Computed values

| crystal | space group | system | method | remark | specific surface energy [J/m²] |
|---|---|---|---|---|---|
| Nb4W3 | R-3m | (0001) surface, 6.5 Å film | DFT-r2SCAN | - | 3.57 |
| ordered Mg$_{0.2}$Zn$_{0.8}$S$_{0.6}$Te$_{0.4}$ | R3m | (11-20) surface, 8.0 Å film | HSE03 | doubtful: it includes the strain energy of another functional's geometry | 0.17 |
| InGa$_2$As$_2$Sb | Cm | (010) surface, 6.3 Å film | optPBE-vdW | doubtful: it includes the strain energy of another functional's geometry | 0.59 |
| Mg$_2$Y$_3$In | P4/mmm | (110) surface, 8.0 Å film | r²SCAN+D3(BJ)-ATM | - | 1.15 |